Calculated properties

Q: What does Stillinger-Weber (force field) give for CdZnSSe in P3m1?
A: The average volume per atom is 23.6 Å³ per atom.

Task: estimate the PBE result for tetragonal Ru2 Ta1 Ti1 in P4/mmm, #123.
Answer: average volume per atom 15.3 Å³ per atom

Q: What does AM05 give for TlCd in P4/mmm?
A: The electronic density of states near the Fermi level (within about 0.4 eV) is 0.420 states/eV per atom.

Q: What does PBEsol give for fluorite-type SrCl2?
A: The electron effective mass is 0.38 mₑ.